Calculated properties

1. clean Ta(110) single-crystal surface, ordered monolayer of the phosphonic acid C4H11O3P (R-PO(OH)2 → RPO3H* + ½ H2, R = butyl), packing density 5.21 molecules/nm², 2 per supercell: optB88-vdW on rev-vdW-DF2 geometries (remark: not checked against measurements; a proton has passed between the heads, so the equation gives their average form) energy of reaction per attached molecule starting from the unfunctionalised substrate and the gas (negative if downhill) -3.37 eV
2. clean (001) surface of monoclinic WO3, ordered monolayer of the thiol C2H6S (R-SH → RS* + H*, R = ethyl, H* on a surface anion), packing density 3.69 molecules/nm², 2 per supercell: optB88-vdW on rev-vdW-DF2 geometries (remark: not checked against measurements; protons moved, so the layer isn't quite the equation's product) energy of reaction per attached molecule starting from the unfunctionalised substrate and the gas (negative if downhill) -1.25 eV
3. clean Co(0001) single-crystal surface, ordered monolayer of the phosphonic acid C2H7O3P (R-PO(OH)2 → RPO3H* + ½ H2, R = ethyl), packing density 4.76 molecules/nm², 1 per supercell: r2SCAN+rVV10 on rev-vdW-DF2 geometries (remark: not checked against measurements) energy of reaction per attached molecule starting from the unfunctionalised substrate and the gas (negative if downhill) -1.98 eV, bare-substrate work function 5.11 eV
4. clean (-111) surface of monoclinic ZrO2, ordered monolayer of the thiol C8H18S (R-SH → RS* + H*, R = octyl, H* on a surface anion), packing density 4.51 molecules/nm², 2 per supercell: rev-vdW-DF2 (remark: not checked against measurements; protons moved, so the layer isn't quite the equation's product) energy of reaction per attached molecule starting from the unfunctionalised substrate and the gas (negative if downhill) -1.67 eV, reaction energy per unit area relative to the uncoated surface and gas-phase molecules (negative = favorable) -7.5 eV/nm²
5. bare α-Al2O3(0001) slab, ordered monolayer of the carboxylic acid C13H26O2 (R-COOH → RCOO* + H*, R = dodecyl, H* on a surface anion), packing density 3.41 molecules/nm², 2 per supercell: rev-vdW-DF2 (remark: not checked against measurements) energy of reaction per attached molecule starting from the unfunctionalised substrate and the gas (negative if downhill) -3.22 eV, reaction energy per unit area relative to the uncoated surface and gas-phase molecules (negative = favorable) -11.0 eV/nm²
6. clean (001) surface of monoclinic HfO2, ordered monolayer of the phosphonic acid C4H11O3P (R-PO(OH)2 → RPO3H* + H*, R = butyl, H* on a surface anion), packing density 3.79 molecules/nm², 1 per supercell: rev-vdW-DF2 (remark: not checked against measurements; includes a rearrangement of the surface) energy of reaction per attached molecule starting from the unfunctionalised substrate and the gas (negative if downhill) -3.64 eV, reaction energy per unit area relative to the uncoated surface and gas-phase molecules (negative = favorable) -13.8 eV/nm²
7. clean Cu(111) single-crystal surface, ordered monolayer of the sulfonic acid C18H38O3S (R-SO3H → RSO3* + ½ H2, R = octadecyl), packing density 3.64 molecules/nm², 1 per supercell: rev-vdW-DF2 (remark: not checked against measurements) energy of reaction per attached molecule starting from the unfunctionalised substrate and the gas (negative if downhill) -2.33 eV, reaction energy per unit area relative to the uncoated surface and gas-phase molecules (negative = favorable) -8.5 eV/nm², bare-substrate work function 5.07 eV
8. clean Au(111) single-crystal surface, ordered monolayer of the phosphonic acid C8H19O3P (R-PO(OH)2 → RPO3H* + ½ H2, R = octyl), packing density 3.92 molecules/nm², 2 per supercell: BEEF-vdW on rev-vdW-DF2 geometries (remark: not checked against measurements; without the herringbone reconstruction) energy of reaction per attached molecule starting from the unfunctionalised substrate and the gas (negative if downhill) -0.46 eV, bare-substrate work function 5.39 eV
9. bare rutile SnO2(110), ordered monolayer of the thiol C8H18S (R-SH → RS* + H*, R = octyl, H* on a surface anion), packing density 4.66 molecules/nm², 2 per supercell: BEEF-vdW on rev-vdW-DF2 geometries (remark: not checked against measurements; sensitive to the slab's thickness; the slab's gap closes, so charge may pass between its sides) energy of reaction per attached molecule starting from the unfunctionalised substrate and the gas (negative if downhill) -1.33 eV
10. clean Ru(0001) single-crystal surface, ordered monolayer of the thiol C10H5F17S (R-SH → RS* + ½ H2, R = 1H,1H,2H,2H-perfluorodecyl), packing density 2.65 molecules/nm², 1 per supercell: r2SCAN+rVV10 on rev-vdW-DF2 geometries (remark: not checked against measurements) energy of reaction per attached molecule starting from the unfunctionalised substrate and the gas (negative if downhill) -3.19 eV, bare-substrate work function 5.18 eV
11. clean Mo(110) single-crystal surface, ordered monolayer of the phosphonic acid C8H19O3P (R-PO(OH)2 → RPO3H* + ½ H2, R = octyl), packing density 4.77 molecules/nm², 1 per supercell: rev-vdW-DF2 (remark: not checked against measurements) energy of reaction per attached molecule starting from the unfunctionalised substrate and the gas (negative if downhill) -3.43 eV, reaction energy per unit area relative to the uncoated surface and gas-phase molecules (negative = favorable) -16.3 eV/nm², bare-substrate work function 4.83 eV
12. clean Ag(111) single-crystal surface, ordered monolayer of the thiol C8H18S (R-SH → RS* + ½ H2, R = octyl), packing density 3.97 molecules/nm², 2 per supercell: BEEF-vdW on rev-vdW-DF2 geometries (remark: not checked against measurements; without the metal adatoms that real thiolates bind) energy of reaction per attached molecule starting from the unfunctionalised substrate and the gas (negative if downhill) -0.75 eV
13. bare Cu2O(111) surface, ordered monolayer of the amine C12H27N (R-NH2 → RNH2*, R = dodecyl), packing density 3.23 molecules/nm², 1 per supercell: optB88-vdW on rev-vdW-DF2 geometries (remark: not checked against measurements; a non-stoichiometric surface may be more stable; includes a rearrangement of the surface) energy of reaction per attached molecule starting from the unfunctionalised substrate and the gas (negative if downhill) -2.99 eV
14. (100)-oriented silicon (2x1 reconstruction, each dimer atom passivated by one hydrogen atom), ordered monolayer of the alkene C13H27N (Si-H* + R-CH=CH2 → Si-CH2CH2R*, R = 11-aminoundecyl), packing density 3.38 molecules/nm², 2 per supercell: BEEF-vdW on rev-vdW-DF2 geometries (remark: not checked against measurements) energy of reaction per attached molecule starting from the unfunctionalised substrate and the gas (negative if downhill) -1.84 eV
15. clean Ir(111) single-crystal surface, ordered monolayer of the thiol C8H18S (R-SH → RS* + ½ H2, R = octyl), packing density 4.49 molecules/nm², 2 per supercell: rev-vdW-DF2 (remark: not checked against measurements; a thicker slab probably binds a little more strongly) energy of reaction per attached molecule starting from the unfunctionalised substrate and the gas (negative if downhill) -2.35 eV, reaction energy per unit area relative to the uncoated surface and gas-phase molecules (negative = favorable) -10.5 eV/nm²
16. bare TiN(100) surface, ordered monolayer of the carboxylic acid C11H5F17O2 (R-COOH → RCOO* + ½ H2, R = 1H,1H,2H,2H-perfluorodecyl), packing density 2.8 molecules/nm², 1 per supercell: optB88-vdW on rev-vdW-DF2 geometries (remark: not checked against measurements) energy of reaction per attached molecule starting from the unfunctionalised substrate and the gas (negative if downhill) -3.44 eV
17. bare rutile TiO2(110), ordered monolayer of the thiol C8H18S (R-SH → RS* + H*, R = octyl, H* on a surface anion), packing density 2.61 molecules/nm², 1 per supercell: r2SCAN+rVV10 on rev-vdW-DF2 geometries (remark: not checked against measurements; sensitive to the slab's thickness) energy of reaction per attached molecule starting from the unfunctionalised substrate and the gas (negative if downhill) -1.57 eV
18. OH-terminated α-quartz SiO2(0001) with 9.7 geminal OH groups per nm², ordered monolayer of the aminosilane C8H21NSi (O-H* + R-SiMe2(NMe2) → O-SiMe2R* + HNMe2, R = butyl), packing density 3.25 molecules/nm², 2 per supercell: BEEF-vdW on rev-vdW-DF2 geometries (remark: not checked against measurements) energy of reaction per attached molecule starting from the unfunctionalised substrate and the gas (negative if downhill) -0.24 eV
19. β-Si3N4(0001) (6.0 OH/nm², 6.0 NH/nm²), ordered monolayer of the silanetriol C6H8O3Si (O-H* + R-Si(OH)3 → O-Si(OH)2R* + H2O, R = phenyl), packing density 2 molecules/nm², 1 per supercell: rev-vdW-DF2 (remark: not checked against measurements; the silanes aren't cross-linked) energy of reaction per attached molecule starting from the unfunctionalised substrate and the gas (negative if downhill) -0.97 eV, reaction energy per unit area relative to the uncoated surface and gas-phase molecules (negative = favorable) -1.9 eV/nm²
20. 4H-SiC(0001), with one OH on each top Si atom, ordered monolayer of the silanetriol C12H28O3Si (O-H* + R-Si(OH)3 → O-Si(OH)2R* + H2O, R = dodecyl), packing density 4.07 molecules/nm², 1 per supercell: r2SCAN+rVV10 on rev-vdW-DF2 geometries (remark: not checked against measurements; on the hexagonally stacked one of this polytype's two terraces; the silanes aren't cross-linked) energy of reaction per attached molecule starting from the unfunctionalised substrate and the gas (negative if downhill) -1.41 eV
21. clean W(110) single-crystal surface, ordered monolayer of the alkyne C20H38 (R-C≡CH → RCC* + ½ H2, R = octadecyl), packing density 3.54 molecules/nm², 1 per supercell: BEEF-vdW on rev-vdW-DF2 geometries (remark: not checked against measurements) energy of reaction per attached molecule starting from the unfunctionalised substrate and the gas (negative if downhill) -4.67 eV, bare-substrate work function 5.05 eV